With PW91, we obtain for Nd2Se3 in P-3m1 (remark: doubtful) a computed band gap of 0.0 eV. As measured, Nd2Se3 (I-43d) has a band gap of 1.6 eV.

With DFT (PBEsol), we obtain for CaZnAsI in Pmm2 a lattice constant a of 4.284 Å, a lattice constant b of 4.771 Å, a lattice constant c of 6.635 Å, a density of 3.763 g/cm³ and a mean distance to the nearest neighbour of 2.648 Å.

With PW91, we obtain for Ba<sub>2</sub>ZrPbO<sub>6</sub> in P4/mmm (pressurized to 8 GPa) a computed band gap of 2.0 eV.

With revTPSS, we obtain for Na<sub>2</sub>Hf<sub>3</sub>Cl<sub>8</sub> in R3m a hole mass (harmonic mean over directions) of 1.762 m_e.

With PET-OMat-S (machine-learned potential), we obtain for L12 Pd<sub>3</sub>Fe (under biaxial strain of +2.4% in the (001) plane) an energy relative to the unstrained cell of 8.376 meV/atom and a mean in-plane stress, positive in tension of 3.615 GPa.

Calculations on CrNbO4 in Cmmm (spins alternating (001) planes) with DFT (r2SCAN) yield a largest spin moment on one atom of 2.397 μB.

Calculations on Hf<sub>2</sub>Ti<sub>2</sub>AlN<sub>3</sub> in P-3m1 (under biaxial strain of +0.75% in the (0001) plane) with DFT (PBEsol) yield a volume of 12 Å³/atom.

With DFT (PBE), we obtain for Tl<sub>2</sub>SiBrI<sub>5</sub> in I4mm a volume of 38 Å³/atom.

With PET-OMAD-S (machine-learned potential), we obtain for TaNbW<sub>2</sub>Si<sub>8</sub> in Cmm2 (Cmm2-ordered, unlike-pair fraction 25%) an energy relative to the Cmm2 order with 50% unlike pairs of 3.807 meV/atom.

With TPSS, we obtain for Ga<sub>3</sub>AlAs<sub>4</sub> in P3m1 a computed smallest direct gap of 0.727 eV. In experiments on Ga0.75Al0.25As (alloy, F-43m), the band gap is 1.81 eV (film, 300 K, direct, reflectivity).

With rev-vdW-DF2, we obtain for Li<sub>2</sub>PtO<sub>2</sub> in Immm an elastic Debye temperature of 372.5 K.

Calculations on MgZnO2 in P-4m2 (+2% biaxial strain in the (001) plane) with SCAN yield an energy relative to the unstrained cell of 2.740 meV/atom and a mean in-plane stress, positive in tension of 1.899 GPa.